Simulation summary

Compound, Case, Functional, Remark, Result
Si(001)-(2×1) with all other surface sites capped by H, "reaction GeH2* → Ge* + H2(g) (elimination from an adsorbed fragment; the group's H leaves with one of its own H atoms) bridging neighbouring atoms of two dimers in one row (Si and Si), 2.36 nm² cell", ωB97M-V//r²SCAN+rVV10 with a CCSD(T) cluster correction, not checked against measurements, activation barrier 1.79 eV; reverse barrier (from the adsorbed products) 1.10 eV
amorphous SiO2 with 4.1 OH per nm², "reaction O-H* + Hf(OiPr)4 → O-Hf(OiPr)3* + iPrOH (Hf(OiPr)4 = tetraisopropoxohafnium), 1.45 nm² cell", ωB97M-V//r²SCAN+rVV10, r2SCAN+rVV10 missed its lab check on barriers; a lower path may exist; one patch of a glass that a learned potential made; the slab has a lower form, activation barrier (from the adsorbed state) 0.38 eV; transition-state energy (relative to the separated reactants) -1.26 eV